Calculated properties

LaYCo4P4 [P4/mmm] by r²SCAN => normalized first moment of the occupied Co 3d projected density of states about E_F -2.30 eV, 3p-projected electron count per P site in the occupied bands 3.7, normalized first moment of the occupied P 3p projected density of states about E_F -4.82 eV
PdGeTe₄ [No. 36] by r2SCAN+rVV10 => normalized first moment of the occupied Te 5s projected density of states about E_F -11.89 eV, 5p-projected electron count per Te site in the occupied bands 4.1, normalized first moment of the occupied Te 5p projected density of states about E_F -3.60 eV
CaLaTe₂ [No. 123] by r2SCAN+rVV10 => normalized first moment of the occupied Te 5p projected density of states about E_F -3.96 eV
Cu₂InSeS₂ [No. 9] by r²SCAN => normalized first moment of the occupied Se 4p projected density of states about E_F -3.21 eV, 3p-projected electron count per S site in the occupied bands 4.8, normalized first moment of the occupied S 3p projected density of states about E_F -3.64 eV
Y6GeBi2Te3 [C2/m] by r2SCAN+rVV10 => normalized first moment of the occupied Te 5p projected density of states about E_F -4.25 eV
CsAgPaSe₄ [No. 11] by r2SCAN+rVV10 => normalized first moment of the occupied Pa 5f projected density of states about E_F -1.86 eV, 4p-projected electron count per Se site in the occupied bands 4.4, normalized first moment of the occupied Se 4p projected density of states about E_F -2.96 eV
Rh₃InPbS₂ [No. 166] by r²SCAN => normalized first moment of the occupied Pb 6s projected density of states about E_F -8.99 eV, 6p-projected electron count per Pb site in the occupied bands 2.1, normalized first moment of the occupied Pb 6p projected density of states about E_F -3.60 eV, 3p-projected electron count per S site in the occupied bands 4.4, normalized first moment of the occupied S 3p projected density of states about E_F -4.47 eV
Ba₅La₃Te₈ [No. 166] by r2SCAN+rVV10 => normalized first moment of the occupied Te 5s projected density of states about E_F -11.81 eV, 5p-projected electron count per Te site in the occupied bands 5.0, normalized first moment of the occupied Te 5p projected density of states about E_F -3.53 eV
LaEuPd₄P₄ [No. 123] by r²SCAN => normalized first moment of the occupied Eu 4f projected density of states about E_F -0.40 eV, 4d-projected electron count per Pd site in the occupied bands 9.2, normalized first moment of the occupied Pd 4d projected density of states about E_F -3.55 eV, 3p-projected electron count per P site in the occupied bands 3.5, normalized first moment of the occupied P 3p projected density of states about E_F -4.56 eV
Ba2TiSeS3 [Immm] by r2SCAN+rVV10 => normalized first moment of the occupied S 3p projected density of states about E_F -2.07 eV
La₃TeS₂ [No. 164] by r2SCAN+rVV10 => normalized first moment of the occupied Te 5p projected density of states about E_F -3.76 eV, 3p-projected electron count per S site in the occupied bands 4.5, normalized first moment of the occupied S 3p projected density of states about E_F -4.69 eV
InTe₂ [No. 63] by r2SCAN+rVV10 => normalized first moment of the occupied Te 5p projected density of states about E_F -2.55 eV
Zr₂TiTe₆ [No. 12] by r2SCAN+rVV10 => normalized first moment of the occupied Te 5p projected density of states about E_F -2.73 eV
ordered YTe₀.₅Se₀.₅ [No. 194] by r2SCAN+rVV10 => normalized first moment of the occupied Se 4p projected density of states about E_F -5.46 eV
FrLuCuS3 [Cmcm] by r2SCAN+rVV10 => normalized first moment of the occupied S 3p projected density of states about E_F -2.35 eV
Y₈CP₃Te₄ [No. 166] by r2SCAN+rVV10 => normalized first moment of the occupied Te 5s projected density of states about E_F -12.15 eV, 5p-projected electron count per Te site in the occupied bands 4.6, normalized first moment of the occupied Te 5p projected density of states about E_F -3.74 eV
La₈Bi₃SbTe₄ [No. 166] by r2SCAN+rVV10 => normalized first moment of the occupied Bi 6p projected density of states about E_F -2.34 eV, 5s-projected electron count per Sb site in the occupied bands 1.5, normalized first moment of the occupied Sb 5s projected density of states about E_F -9.31 eV, 5p-projected electron count per Sb site in the occupied bands 3.7, normalized first moment of the occupied Sb 5p projected density of states about E_F -2.47 eV, 5s-projected electron count per Te site in the occupied bands 1.6
La₄SnS₃ [No. 139] by r2SCAN+rVV10 => normalized first moment of the occupied Sn 5p projected density of states about E_F -1.70 eV, 3p-projected electron count per S site in the occupied bands 4.6, normalized first moment of the occupied S 3p projected density of states about E_F -4.37 eV
AcNiSbH [No. 156] by r²SCAN => normalized first moment of the occupied Sb 5s projected density of states about E_F -9.40 eV, 5p-projected electron count per Sb site in the occupied bands 3.7, normalized first moment of the occupied Sb 5p projected density of states about E_F -2.68 eV, 1s-projected electron count per H site in the occupied bands 1.1, normalized first moment of the occupied H 1s projected density of states about E_F -5.22 eV
HfTi₄Te₈ [No. 5] by r2SCAN+rVV10 => normalized first moment of the occupied Te 5p projected density of states about E_F -3.26 eV
SrYNiTe3 [C2/m] by r2SCAN+rVV10 => normalized first moment of the occupied Te 5p projected density of states about E_F -3.10 eV
NdAuAs₂ [No. 62] by r²SCAN => normalized first moment of the occupied As 4p projected density of states about E_F -3.04 eV
CoGaRhS₄ [No. 91] by r²SCAN => normalized first moment of the occupied Rh 4d projected density of states about E_F -3.45 eV, 3p-projected electron count per S site in the occupied bands 4.5, normalized first moment of the occupied S 3p projected density of states about E_F -4.59 eV
La₂CrC₂ [No. 12] by r²SCAN => normalized first moment of the occupied C 2p projected density of states about E_F -2.49 eV